Computed values

Q: What does r²SCAN give for an interstitial platinum atom in θ-alumina (lowest-energy state along the hop path) (remark: not checked against measurements)?
A: The relaxation volume in charge state 0 is 19.6 Å³.

Q: What does HSE06 give for a sulfur-on-oxygen substitution neighboring an interstitial copper atom in m-hafnium oxide (ground-state configuration in each charge state) (remark: not checked against measurements)?
A: The trace of the relaxation volume tensor for q = +2, EF at the VBM is 12.3 Å³ and the relaxation volume ΔV_rel of the +2 charge state, Fermi energy at the conduction band edge is 12.4 Å³.

Q: What does DD-r²SCAN give for S on N's site next to Zr on Al's site in wurtzite AlN (P63mc) (in its lowest form at each charge) (remark: not checked against measurements)?
A: The trace of the relaxation volume tensor for q = -1, EF at the VBM is 23.5 Å³, the relaxation volume ΔV_rel of the -1 charge state, Fermi energy at the conduction band edge is 16.5 Å³, the strain derivative of the defect formation energy, dE_f/dε, for biaxial tension in the (001) plane, q = -1, EF at the VBM is -570 meV/%, the strain sensitivity of the defect formation energy under [100] uniaxial tensile stress, signed minimum over orientations (q = -1, Fermi level at VBM) is -216 meV/% and the maximum strain derivative of the defect formation energy over orientations, uniaxial tension along [100], charge state -1, Fermi level at the VBM is -196 meV/%.

Q: What does DD-r²SCAN give for a fluorine-on-carbon substitution neighboring a germanium-on-silicon substitution in 4H-silicon carbide (P63mc, no. 186) (ground-state configuration in each charge state) (remark: not checked against measurements)?
A: The relaxation volume in charge state 0 is 8.5 Å³, the slope of the defect formation energy versus biaxial strain in the (001) plane (tensile positive) for charge state 0 is -96 meV/%, the rate of change of the formation energy with uniaxial-stress tensile strain along [100], q = 0, lowest value over orientations is -102 meV/% and the strain derivative of the defect formation energy for uniaxial stress along [100] (tensile strain positive), charge state 0, maximum over defect orientations is 86 meV/%.

Task: estimate the DD-r²SCAN result for La on Hf's site next to N on O's site in HfZrO4 (Pc) (an ordered alloy, in its lowest form at each charge) (remark: not checked against measurements).
Answer: trace of the relaxation volume tensor for q = +2, EF at the VBM 17.0 Å³, relaxation volume ΔV_rel of the +2 charge state, Fermi energy at the conduction band edge 21.4 Å³, strain derivative of the defect formation energy, dE_f/dε, for biaxial tension in the (001) plane, q = +2, EF at the VBM -391 meV/% and strain sensitivity of the charged-state formation energy at the VBM, q = +2, uniaxial tensile stress along [100], signed per unit tensile strain -171 meV/%

Task: estimate the HSE06 result for C on Si's site next to S on Si's site in diamond cubic Si (Fd-3m) (in its lowest form at each charge).
Answer: relaxation volume in charge state 0 -18.7 Å³, slope of the defect formation energy versus biaxial strain in the (001) plane (tensile positive) for charge state 0 144 meV/%, rate of change of the formation energy with uniaxial-stress tensile strain along [110], q = 0, lowest value over orientations -13 meV/% and strain derivative of the defect formation energy for uniaxial stress along [110] (tensile strain positive), charge state 0, maximum over defect orientations 147 meV/%

Q: What does r²SCAN give for an arsenic-on-nitrogen substitution neighboring a beryllium-on-gallium substitution in gallium nitride (GaN) (ground-state configuration in each charge state) (remark: not checked against measurements)?
A: The relaxation volume in charge state 0 is 8.7 Å³, the slope of the defect formation energy versus biaxial strain in the (001) plane (tensile positive) for charge state 0 is -140 meV/%, the rate of change of the formation energy with uniaxial-stress tensile strain along [100], q = 0, lowest value over orientations is -60 meV/% and the strain derivative of the defect formation energy for uniaxial stress along [100] (tensile strain positive), charge state 0, maximum over defect orientations is -41 meV/%.